1. amorphous HfO2 layer between Ti3AlC(001) electrodes, int. 2: r2SCAN (remark: one small model of the interface) N(Ti–O)/A across the electrode/oxide interface 7.2 per nm², average length of interfacial Ti-O bonds between electrode and oxide 2.06 Å
2. stack of monoclinic HfO2(010) between TiN(001) electrodes with 3.7 more O per nm², int. 1: r2SCAN (remark: one small model of the interface) N(Ti–O)/A across the electrode/oxide interface 11.2 per nm², average length of interfacial Ti-O bonds between electrode and oxide 1.94 Å